DFT results

Hf0.5Zr0.5O2 (Pca2₁) doped with Ti at 12.5% of the cation sublattice, +2% biaxially strained (001) film, disorder represented by a single Hf14Zr14Ti4O64 SQS, concerted polarization flip along the tetragonal pathway; r²SCAN+rVV10 (remark: not checked against measurements; the tetragonal structure is distorted; the reversed state isn't stable); ΔE‡ to reach the t phase: 8.9 meV per formula unit
ZrO2 (polar orthorhombic Pca2₁) doped with La on 12.5% of the cation sublattice and charge-balanced by vacancies on 3.12% of O sites, 0% biaxially strained (111) film, disorder represented by a single Zr28La4O62 SQS, concerted polarization flip along the tetragonal pathway; r²SCAN+rVV10 (remark: not checked against measurements; the polar phase is strongly distorted; the tetragonal structure is distorted; the reversed state isn't stable); ΔE‡ to reach the t phase: 7.4 meV per formula unit
ZrO2 (polar orthorhombic Pca2₁) doped with Pr on 12.5% of the cation sublattice and charge-balanced by vacancies on 3.12% of O sites, zero stress, one Zr28Pr4O62 SQS supercell, coherent switching path through the t-phase; HSE06 on r²SCAN+rVV10 geometries (remark: not checked against measurements; the polar phase is strongly distorted; the tetragonal structure is distorted; the reversed state isn't stable); ΔE‡ to reach the t phase: 7.5 meV per formula unit
polar orthorhombic (Pca21) HfO2 with C on 3.12% of the anion sites and compensating vacancies on 3.12% of the O sites, stress-free, Hf32C2O60 cell, uniform polarization reversal through the tetragonal structure; r²SCAN+rVV10 (remark: not checked against measurements; the tetragonal structure is distorted; the reversed state isn't stable); ΔE‡ to reach the t phase: 71.2 meV per formula unit